DFT results

With the RPA on formation and cohesion (on PBEsol's orbitals), we obtain for Sr2ZrO4 in Cmce (remark: from hcp Zr) a formation energy by the RPA of -3.35 eV per atom.

Calculations on hexagonal Mg3BN3 with the RPA on formation and cohesion (on PBEsol's orbitals) yield a formation energy by the RPA of -0.98 eV per atom and a cohesive energy by the RPA of 4.42 eV per atom.

With the RPA on formation and cohesion (on PBEsol's orbitals), we obtain for Na2PtIn in F-43m, #216 (remark: from fcc In) a formation energy by the RPA of -0.23 eV per atom.

Calculations on BaAl2O4 in Ama2 with the RPA on formation and cohesion (on PBEsol's orbitals) yield a formation energy by the RPA of -3.33 eV per atom and a cohesive energy by the RPA of 5.87 eV per atom. In the lab, BaAl2O4 (P63) shows a formation enthalpy of -2327.6 kJ/mol (298 K).

With the RPA on formation and cohesion (on PBEsol's orbitals), we obtain for Be2NbN3 in Cc, #9 a formation energy by the RPA of -0.97 eV per atom.

With the RPA on formation and cohesion (on r²SCAN's orbitals), we obtain for LiBO2 in I-42d, #122 a formation energy by the RPA of -2.61 eV per atom and a cohesive energy by the RPA of 5.59 eV per atom. As measured, LiBO2 (P21/c) has a formation enthalpy of -1032.2 kJ/mol (298.15 K).

With the RPA on formation and cohesion (on PBEsol's orbitals), we obtain for NaCa2In in Fm-3m, #225 (remark: from fcc In) a formation energy by the RPA of -0.25 eV per atom.

Calculations on half-Heusler ScPtSb with the RPA on formation and cohesion (on PBEsol's orbitals) yield a formation energy by the RPA of -1.25 eV per atom.